First-principles data

[OFR2] Cs3Te2Se2 (space group P-1), (110) surface, 13.1 Å film (remark: doubtful: it includes the strain energy of another functional's geometry): E_surf = 0.1 J/m2
[DFT (PBEsol)] AgCl (space group P42/mnm), (100) surface, 7.1 Å film: calculated lowest direct bandgap = 1.480 eV; vs expt.: bulk AgCl (phase not stated): smallest direct gap 5.46 eV (4.2 K, exciton peak plus binding energy, optical absorption)
[DFT (PBEsol)] CdTl₂GeS₄(001) slab (space group I-42m, no. 121), 16.2 Å thick film: E_surf = 0.8 J/m2
[r2SCAN+SOC] Al₂VTi(100) slab (space group I4/mmm, no. 139), 5.8 Å thick film (remark: doubtful: the cells may be in different spin or electronic states, so their differences needn't come from the stated change): N(E) within ~0.2 eV of EF = 0.549 states/eV per atom
[DFT (r2SCAN)] Ir₂TaTi(110) slab (space group P4/mmm, no. 123), 8.2 Å thick film: WF = 4.6 eV
[r2SCAN+D3(BJ)] SrIrZn2 (space group P63/mmc), (10-10) surface, 3.7 Å film (remark: doubtful): N(E) within ~0.2 eV of EF = 0.297 states/eV per atom
[DFT (PBEsol)] V2CGe (space group R3m), (11-20) surface, 4.4 Å film: E_surf = 2.8 J/m2
[r2SCAN+rVV10] CoCuSnBi (space group P3m1), (11-20) surface, 8.1 Å film: N(E) within ~0.2 eV of EF = 0.824 states/eV per atom
[optPBE-vdW] In5P3Sb2 (space group C2), (100) surface, 19.4 Å film: calculated energy gap = 0.7 eV
[MACE-MPA-0 (machine-learned potential)] WMo3Cu2Al10 (space group Cmmm), neutral Cu-on-Mo antisite (next to 12 Al), 32-atom cell, from the pure elements: formation enthalpy = 1.1 eV
[hybrid DFT (HSE06)] Ba₄N₂FBr (space group R-3m, no. 166), substitutional C on the N site (C_N), sublattice concentration 1/8: calculated maximum gap around the Fermi energy = 1.191 eV, calculated electronic gap between occupied and empty levels = 1.191 eV, net spin magnetic moment per cell = 1 μ_B, largest atomic spin magnetic moment = 0.681 μ_B
[MACE-MPA-0 (machine-learned potential)] CoMn₄Ti₅ (space group P4/mmm, no. 123), neutral Co vacancy (V_Co), 40-site supercell, all Δμ = 0 relative to the elemental phases: formation enthalpy = 1.9 eV
[MACE-MPA-0 (machine-learned potential)] Cu₄ZrLi (space group F-43m, no. 216): formation enthalpy = -0.1 eV per atom
[hybrid DFT (HSE06)] Pb5HgTe6 (space group C2/m), neutral Te vacancy (site 1 of 2), 36-atom cell: calculated electronic gap between occupied and empty levels = 0.048 eV
[hybrid DFT (HSE06)] Sc2Te3 (space group C2/c), (010) surface, 6.1 Å film: E_surf = 0.4 J/m2
[hybrid DFT (HSE06)] InGa3Al2P6 (space group C2): calculated lowest direct bandgap = 2.292 eV